Computed values

With ωB97M-V//ωB97X-D3(BJ), we obtain for gaseous BN (name: boron mononitride) (remark: the singlet is spin-contaminated, so the true gap is probably about twice this) an electronic energy of the singlet state with respect to the triplet state of 0.21 eV. Calculations on gaseous RhMeCl⁻ (triplet, anion of: chloro(methyl)rhodium) with PBE0-D3(BJ)//ωB97X-D3(BJ) (remark: the singlet is spin-contaminated, so the true gap is probably about twice this) yield an electronic energy of the singlet state with respect to the triplet state of 0.29 eV. With r²SCAN-D4//ωB97X-D3(BJ), we obtain for gaseous MoO2Cl⁻ (triplet, anion of: chlorodioxomolybdenum) (remark: the singlet is spin-contaminated, so the true gap may differ much; a ground state's spin is unsure) an electronic energy of the singlet state with respect to the triplet state of 0.02 eV. Calculations on gaseous PbCl⁻ (triplet, anion of: lead monochloride) with r²SCAN-D4//ωB97X-D3(BJ) (remark: the singlet is spin-contaminated, so the true gap is probably about twice this) yield an electronic energy of the singlet state with respect to the triplet state of 0.22 eV. With B2GP-PLYP-D3(BJ)//ωB97X-D3(BJ), we obtain for gaseous WO(OH)⁺ (triplet, cation of: hydroxooxotungsten) (remark: the singlet is spin-contaminated, so the true gap is probably about twice this) an electronic energy of the singlet state with respect to the triplet state of 0.20 eV. With PBE0-D3(BJ)//ωB97X-D3(BJ), we obtain for gaseous IrCl2Br (name: bromodichloroiridium) an electronic energy of the singlet state with respect to the triplet state of 0.32 eV and a quintet–triplet electronic energy gap (E_Q − E_T) of 0.42 eV. With B2GP-PLYP-D3(BJ)//ωB97X-D3(BJ), we obtain for gaseous Ru(C2H4) (name: (ethylene)ruthenium) (remark: the singlet is spin-contaminated, so the true gap is probably about twice this) an electronic energy of the singlet state with respect to the triplet state of 0.32 eV. With PBE0-D3(BJ)//ωB97X-D3(BJ), we obtain for gaseous IrCl2⁻ (triplet, anion of: iridium dichloride) (remark: the singlet is spin-contaminated, so the true gap is probably about twice this) an electronic energy of the singlet state with respect to the triplet state of 0.39 eV.